Simulation summary

With r²SCAN0, we obtain for LaMoO4 [C2/c] a volume of 13.6 Å³/atom.
With r2SCAN meta-GGA, we obtain for YZr$_2$N [No. 65] a volume of 19.9 Å³/atom.